Calculated properties

1. amorphous HfO2 with 6.7 OH per nm², reaction MoOF4 → MoOF3* + F*, 1.19 nm² cell: r2SCAN+rVV10 (remark: one patch of a glass that a learned potential made; other bonds change too) partial charge of the reacting Hf atom at the transition state from Bader analysis 2.76 e, partial charge of the reacting O atom at the transition state from Bader analysis -1.12 e, partial charge of the reacting Mo atom at the transition state from Bader analysis 2.93 e, partial charge of the reacting F atom at the transition state from Bader analysis -0.76 e
2. Ru (0001), bare, reaction HfCp2Cl2 → Hf(C5H5)2Cl* + Cl* (HfCp2Cl2 = dichlorobis(cyclopentadienyl)hafnium) at a full inhibitor layer of aniline (bound by aniline → C6H6N* + ½ H2; 1.9 per nm²), less one molecule per cell,, A = 1.57 nm² per cell: r2SCAN+rVV10 (remark: an unconfirmed saddle) partial charge of the reacting Hf atom at the transition state from Bader analysis 2.05 e, partial charge of the reacting Cl atom at the transition state from Bader analysis -0.63 e